Calculated properties

## amorphous form of InGaZnO4, Ga atom (bonded to 5 O; to 6 O without the defect; 3.65 Å from the defect) at an O vacancy holding two H (charge 0; as two H on metals; the missing O was bonded to 1 Ga and 3 Zn; nearest metals Zn at 1.7 Å, Zn at 1.9 Å, Zn at 2.5 Å, Ga at 3.1 Å and In at 3.4 Å)
r2SCAN results
remark: such values missed their lab check; a learned potential made the glass
gallium-71 quadrupolar coupling C_Q: 15.0 MHz
η (EFG): 0.67